First-principles data

Within r2SCAN+rVV10, a C atom (in C5H13InNO; bonded to 2 H and 2 C) of the adsorbed product of the step O-InMe(dmp)* + H2O → O-In(OH)(dmp)* + CH4 (earlier: InMe2(dmp) binds at O-H and loses Me as CH4; dmp = 3-dimethylaminopropyl) on hydroxylated wurtzite ZnO(0001) (5.6 bridging OH/nm²) (surface coverage 0.92 nm⁻²) (remark: the slab has an unscreened polarization field; the product may have lower forms) is found to have a C-H bond length (min) of 1.09 angstrom, a longest C–H bond of 1.10 angstrom, a minimum C–C bond length of 1.52 angstrom, a maximum bond distance r_max(C–C) of 1.53 angstrom and a vertical offset Δz from the highest non-H atom of the pre-adsorption surface of 4.4 angstrom.